| Formula | Space group | measured | Theory | Remark | Heat of formation [eV per atom] |
|---|---|---|---|---|---|
| AgCu2Al | R-3m | - | optB88-vdW | - | -0.1 |
| Sn4S5TeSe2 | Cm | - | r²SCAN | - | -0.4 |
| Co6Zn2CSe | P4/mmm | - | MACE-MPA-0 (machine-learned potential) | - | 0.4 |
| SrAl2ZrO6 | R32 | - | PBE | doubtful: it includes the strain energy of another functional's geometry | -3.2 |
| PbBF4I | F-43m | - | PET-MAD-S 1.6 (machine-learned potential) | - | -2.4 |
| SrAl2TiO6 | Imm2 | - | PBE | - | -2.8 |
| TiWSiGe | Pmm2 | - | PBEsol | - | -0.3 |
| TiTaNbCo9 | P4mm | - | MACE-MPA-0 (machine-learned potential) | - | -0.2 |
| CsKNiF6 | F-43m | - | PBE | - | -2.2 |
| SiC | P-6m2 | SiC (phase not stated): formation enthalpy = -65.3 kJ/mol (298 K) | PBEsol | doubtful: it includes the strain energy of another functional's geometry | 1.0 |
| Sn2Ta2O7 | Fd-3m | - | MACE-MPA-0 (machine-learned potential) | - | -2.4 |
| Nb3Ir3SnGeSi2 | Pm | - | r²SCAN | - | -0.4 |
| Tl2FeGeTe4 | I-42m | - | PBE | doubtful: it includes the strain energy of another functional's geometry | -0.1 |
| SrHfC4 | C2/m | - | r²SCAN | doubtful: it includes the strain energy of another functional's geometry | -0.2 |
| TiHfSi4 | F222 | - | PBE | - | -0.5 |
| HfB12 | Fm-3m | - | PBE | doubtful: it includes the strain energy of another functional's geometry | -0.2 |
| KLaTi2O6 | Pmm2 | - | r²SCAN | doubtful | -3.4 |
| V6CN2 | P312 | - | LDA | - | -1.0 |
| TaN | P-62m | TaN (phase not stated): formation enthalpy = -58.2 kcal/mol (298 K) | LDA | - | -1.5 |
| Co3Ni2Ag | P-3m1 | - | SevenNet-l3i5 (machine-learned potential) | - | 0.1 |
| Li2PdO2 | Immm | - | SevenNet-l3i5 (machine-learned potential) | - | -1.3 |
| WVSe4 | P-6m2 | - | PBE+D3(BJ) | - | -0.6 |
| TaSi3C2Ge2 | P3m1 | - | LDA | doubtful: it includes the strain energy of another functional's geometry | 0.2 |
| cubic perovskite YAlO3 | Pm-3m | YAlO3 (perovskite, Pnma): formation enthalpy = -3.7589 eV/atom (298 K) | optB88-vdW | - | -3.6 |